Computed values

According to HSE06, the AgCs₃F₄ (1 0 0) surface (space group #71) (4.0 Å film) has a conduction band minimum below the vacuum level of 0.7 eV. At the PBEsol level, the TbLiSe₂ (112̄0) surface (space group #166) (8.1 Å film) shows a conduction band minimum below the vacuum level of 4.3 eV. According to r2SCAN, the AlCsH₂ (1 0 0) surface (space group #63) (5.9 Å film) has a conduction band minimum below the vacuum level of 0.9 eV. At the r2SCAN level, the Al₃InP₂Sb₂ (112̄0) surface (space group #160) (6.3 Å film) shows a conduction band minimum below the vacuum level of 4.8 eV. According to PBEsol, the scheelite-type MoCaO₄ (0 0 1) surface (space group #88) (11.3 Å film) has a conduction band minimum below the vacuum level of 4.1 eV. According to mBEEF, the Pb₄MgS₄Se (1 0 0) surface (space group #44) (4.1 Å film) has a conduction band minimum below the vacuum level of 3.0 eV. According to EV93, the LuCsTe₂ (112̄0) surface (space group #166) (8.8 Å film) has a conduction band minimum below the vacuum level of 1.9 eV. According to rev-vdW-DF2, the B₃N₂P (1 0 0) surface (space group #119) (8.3 Å film) has a conduction band minimum below the vacuum level of 4.6 eV. At the r2SCAN level, the K₆AsBi (112̄0) surface (space group #187) (11.9 Å film) shows a conduction band minimum below the vacuum level of 2.3 eV. According to vdW-DF2, the Ga₃In₂N₃As₂ (0 1 0) surface (space group #8) (7.2 Å film) has a conduction band minimum below the vacuum level of 4.7 eV. At the HSE06 level, a free-standing 2D crystal of Ga₈Te₃Se₅ (remark: doubtful) shows a conduction band minimum below the vacuum level of 3.8 eV. At the rev-vdW-DF2 level, the Cu₂LiKCl₄ (0 0 1) surface (space group #23) (16.0 Å film) (remark: doubtful: the result may owe much to the strain of another method's geometry) shows a conduction band minimum below the vacuum level of 3.3 eV.